First-principles data

An In atom (bonded to 6 O; 2.63 Å from the defect) at interstitial H (charge +1; as a hydroxyl; nearest metals Ga at 2.3 Å, In at 2.6 Å, In at 2.8 Å, Ga at 3.1 Å and In at 3.2 Å) in amorphous In-Ga-Zn oxide (In:Ga:Zn = 2:1:1) was studied in r²SCAN (remark: not checked against measurements; a learned potential made the glass; includes a lasting rearrangement of the glass; without the cell's charged background, about 0.2 eV higher per unit of positive charge; with the core hole its sign may differ), where its initial-state contribution to the In 1s binding energy shift from the average over In atoms in the defect-free film equals -0.08 eV and its In 1s binding energy shift without final-state effects, relative to the same atom in the absence of the defect equals 0.19 eV.
Within HSE, Al-site Er (Er$_{Al}$) in aluminium antimonide is found to have a nearest-neighbour Er–Sb distance, charge state 0 of 2.89 Å and a displacement of Er from the lattice site in charge state 0 of 0.22 Å.
Within HSE, a Fe interstitial (Fe$_{i}$) in beta-trisilicon tetranitride (ground-state structure at each charge state q) (remark: the supercell may bias an open shell's anisotropy; not checked against measurements) is found to have a P$_{min}$ (q = +1, E$_{F}$ at VBM), lowest principal value of the elastic dipole tensor P$_{ij}$ (P > 0 for expansion) of 2.6 eV, an elastic dipole tensor, middle principal component, q = +1, E$_{F}$ at VBM, positive if the defect expands the lattice of 2.6 eV and a P$_{1}$ in the +1 charge state for E$_{F}$ = E$_{v}$ (elastic dipole principal values ordered P$_{1}$ ≥ P$_{2}$ ≥ P$_{3}$, positive for dilatation of the crystal) of 3.5 eV.
Al on Zn's site next to a vacancy of Zn in zinc-blende ZnS (space group F-43m) (charge -1, atom: S with 1 Al at 2.21 Å and 2 Zn at 2.31 Å, 2.2 Å from the defect) was studied in r2SCAN ΔSCF (remark: such values missed their lab check, which had only other elements), where its S 2p core-level binding energy shift from the defect-free crystal equals -0.69 eV, its S 2p initial-state CLS vs. defect-free bulk equals -0.84 eV and its final-state contribution to the S 2p core-level shift relative to the perfect crystal equals 0.15 eV.
the dissociation of adsorbed CH$_{2}$CH into adsorbed C$_{2}$H$_{2}$ and H on Si/Ti-terminated C54 TiSi$_{2}$(131) (a < b < c setting) was studied in optB88-vdW//rev-vdW-DF2 (remark: not checked against measurements), where its reaction energy at infinite separation of the adsorbed species equals 0.13 eV.
Within r²SCAN, an O atom (bonded to 4 In at 2.12 to 2.31 Å) in a-InGaZnO (In:Ga:Zn = 3:2:1) (quenched sample no. 7, free of defects) (remark: such values missed their lab check; a learned potential made the glass) is found to have a ¹⁷O NMR quadrupolar coupling parameter C_Q of -1.90 MHz and a quadrupolar asymmetry of 0.88.
adsorbed CH$_{3}$OH → adsorbed CH$_{2}$OH + adsorbed H on η2-CuAl(001) with Al/Cu termination, lattice axes labelled so that b < c < a was studied in harmonic transition-state theory on RPBE//rev-vdW-DF2, where its log10 k$_{fwd}$ (s⁻¹) at 200 °C equals -3.9, its log10 k$_{fwd}$ (s⁻¹) at 300 °C equals -1.2, its log10 k$_{fwd}$ (s⁻¹) at 400 °C equals 0.7, its log10 of the reverse reaction rate per site in s⁻¹ at unit coverages and 300 °C equals -0.5 and its base-10 logarithm of the reactive sticking coefficient at 300 °C equals -13.8.
Within PW6B95-D3(BJ)//ωB97X-D3(BJ), gas-phase H$_{2}$S activation by Ru(CO)$_{3}$ through oxidative addition to yield RuH(SH)(CO)$_{3}$ (remark: the same calculation in ωB97M-V missed its lab check on transition metals' reaction enthalpies) is found to have a Δ$_{r}$H(298 K) of -185.7 kJ/mol.